DFT results

| crystal | symmetry | method | remark | formation energy per atom [eV per atom] |
|---|---|---|---|---|
| In$_4$Se$_3$S$_3$ | Cm, #8 | r2SCAN+D3(BJ) | - | -0.74 |
| TaNbPd$_2$ | P4/mmm, #123 | optB88-vdW | - | -0.32 |
| Sr8Pt2PdAu | P-1 | HSE06 | - | -0.56 |
| ScAgCuIn | F$\bar{4}$3m, #216 | r2SCAN+rVV10 | - | -0.33 |
| Na3Ba2CaP2As | Amm2 | PET-MAD-S 1.6 (machine-learned potential) | - | -1.02 |
| Rb2AuCl | Fm-3m | PET-OMat-S (machine-learned potential) | - | -1.12 |
| Be4SiGe | R-3m | PET-OMAD-S (machine-learned potential) | - | 0.22 |
| SnTiMoS$_5$Se | Cm, #8 | rVV10 | - | -0.79 |
| SrCaN$_{12}$ | F222, #22 | PBEsol | - | -0.25 |
| CaCdSe$_2$ | P4/mmm, #123 | MACE-MPA-0 (machine-learned potential) | - | -1.25 |
| Ni$_3$AuIn$_8$ | Pm$\bar{3}$m, #221 | vdW-DF-cx | - | -0.04 |
| Cu2ZnGeTe2S2 | Fmm2 | PBEsol | - | -0.26 |
| CdSiN$_2$ | I$\bar{4}$2d, #122 | RPA@r2SCAN | - | -0.66 |
| SrCaZrPbO6 | R3, no. 146 | WC | doubtful: it includes the strain energy of another functional's geometry | -2.59 |
| TiRu$_7$ | P$\bar{6}$m2, #187 | HSE06 | - | -0.02 |
| InRhPdZn | F$\bar{4}$3m, #216 | RPA@r2SCAN | - | -0.56 |